Simulation summary

BN in P63mc by r2SCAN+D4 → net moment 0.00 μB/atom
Rb2ClF·2H2O in Pmm2, orthorhombic by r²SCAN → density 2.48 g/cm³, energy above competing phases 37 meV/atom, cohesive energy 3.49 eV/atom
Rh2BaGe2 in I4/mmm, tetragonal by r²SCAN → net moment 0.00 μB/atom
Ga7Ag16TlB8O32 in P1, triclinic by r2SCANh → volume 11.3 Å³/atom
AlTc2Si in Fm-3m, cubic by r²SCAN → shear modulus 108 GPa, Young's modulus 282 GPa
Sr3RbN8 in P4/nmm, tetragonal by r2SCAN+rVV10 → largest atomic moment 0.26 μB, magnetisation 0.00 T, size of the spin polarisation at Fermi level 0.00 %
Na2HfB2O6 in R-3, rhombohedral by HSE06 → theoretical band gap 6.72 eV
CdCO2I2 in P-1, triclinic by r2SCAN+rVV10 → energy of formation -1.02 eV/atom
κ-Ga2O3 in Pna21 by G0W0 with spin-orbit coupling → theoretical band gap 4.96 eV; vs experiment: band gap 4.9 eV (κ)
ZrSi2-type HfSi2 by r²SCAN → bulk modulus 136 GPa
MgCuCsTe2 in I-4m2, tetragonal by r2SCAN+rVV10 → theoretical band gap 2.19 eV
Al8Cu4Dy in I4/mmm, tetragonal, face: (0 0 1) by r²SCAN → surface energy of the lowest termination of (001) 1.23 J/m²
MgSr4Te5 in R-3m, rhombohedral by r2SCAN+rVV10 → density 4.85 g/cm³, energy above competing phases 35 meV/atom, cohesive energy 4.01 eV/atom
NbBiRb2O6 in P4mm, tetragonal by r²SCAN → energy of formation -1.94 eV/atom
AlIr2Ti3O in Fd-3m, cubic, (210) facet by PBEsol → surface energy 2.51 J/m2
TiNF in Pmmn, orthorhombic by HSE06 → theoretical least direct gap 1.73 eV
Pd4LaTe2 in P42/mnm, tetragonal by r²SCAN → theoretical band gap 0.00 eV
MnHfAs2 in P3m1, trigonal, (11-20) facet by r²SCAN → work function 4.85 eV
hexagonal Y3Ge5 in P-62c, hexagonal, (10-11) facet by r²SCAN → surface energy 0.99 J/m2
Ca7La5Os4O24 in P1 by r²SCAN → density 6.54 g/cm³, cohesive energy 6.13 eV/atom
AlNbSb in P4/nmm, tetragonal, (001) facet by r²SCAN → surface energy 0.65 J/m2
BaLa3Ga4 in Pmmn, (001) surface by r2SCAN+rVV10 → surface energy 0.32 J/m2
RhBa2HO2 in Immm, orthorhombic by r²SCAN → bulk modulus 88 GPa
TlIn2Ga2O10As in R-3, rhombohedral by G0W0 from r2SCAN → theoretical band gap by G0W0 2.91 eV
LiCaAs in P4/nmm, interstitial H by r2SCAN+rVV10, against HSE06's band edges → defect's deepest level, from the nearer band edge 0.37 eV, defect's donor level, below the conduction-band bottom 1.32 eV, defect's acceptor level, above the valence-band top 0.37 eV, formation energy of interstitial H⁺ at the valence-band top 1.03 eV
AlAuBe2Te4 in I-42m, tetragonal by HSE06+D3 → volume 24.8 Å³/atom
Sc11Lu4O21 in P-1, triclinic by PBEsol → bulk modulus 187 GPa
Ce3N4 in I-43d, cubic by HSE06 → theoretical band gap 2.42 eV
Ti10O19 in C2/m, monoclinic by r²SCAN → energy of formation -3.29 eV/atom; vs experiment: Ti10O19 (phase not stated): formation enthalpy -8967.7 kJ/mol, or -3.205 eV/atom (298 K)
TiTe3 in P21/m, monoclinic, (10-1) facet by vdW-DF-cx → surface energy 0.32 J/m2
PbRb2Se3 in C2/m, monoclinic by r2SCAN+rVV10 → energy of formation -0.89 eV/atom
Ni5As3 in C2/c, monoclinic by r²SCAN → density 8.14 g/cm³, energy above competing phases 86 meV/atom, cohesive energy 4.18 eV/atom, states at Fermi level 0.46 per eV per atom